First-principles data

GGA-PBEsol predicts that Ta₃Nb₄ (space group I4/mmm, no. 139) has a density of electronic states g(E) within roughly 0.2 eV on either side of the Fermi level of 1.472 states/eV per atom.

HISS+SOC gives Mo₂N (space group Pnnm, no. 58) a calculated bandgap energy of 0.00 eV. In the lab, Mo2N (phase not stated) shows a band gap of 0 eV (a metal, no gap).

HSE gives Ti₃Ru₂Cu (space group P4/mmm, no. 123) (remark: doubtful: it includes the strain energy of another functional's geometry) a formation energy per atom of -0.65 eV/atom.

PBEsol+D3 predicts that Cd3ZnTe3S (space group Pmm2) (remark: without LO-TO splitting) has a highest optical phonon frequency at Γ of 289 cm^-1.

PET-OMat-S (machine-learned potential) predicts that BeAg₂GeSe₄ (space group I-42m, no. 121) has a VRH shear modulus G of 23.24 GPa, a modulus of elasticity (Hill average) of 60.83 GPa, an elastic constant C11 of 66.53 GPa, an elastic constant C12 of 42.92 GPa, an elastic constant C13 of 42.43 GPa and an elastic constant C33 of 93.15 GPa.

PET-OMat-S (machine-learned potential) gives Pb₂CdSn₂S₅ (space group R-3m, no. 166) (remark: without LO-TO splitting) a highest optical phonon frequency at Γ of 230 cm^-1.

GGA-PBEsol predicts that InGa₂AlP₄ (space group P-4m2, no. 115) has a volume of 21.4 Å³/atom.

GGA-PBEsol predicts that BaCuP (space group I41md) has a formation energy per atom of -0.74 eV/atom.

GGA-PBEsol predicts that CuAgIn₂Se₂Te₂ (space group P1, no. 1) (+2.25% shear strain between [010] and [100]) has a ΔE vs. the undeformed cell of 1.074 meV per atom and a τ of 0.543 GPa.

r²SCAN predicts that ordered Sr₀.₇₅Ca₀.₂₅H₂ (space group I4/mmm, no. 139) has a calculated lowest direct band-gap energy E_dir of 1.066 eV.

HSE predicts that TiVMoRu (space group F-43m, no. 216) (on the lattice of TiVMoCo) has a calculated bandgap energy of 0.00 eV.

GGA-PBEsol predicts that PtB (space group P-3m1, no. 164) has a bulk modulus of 228 GPa.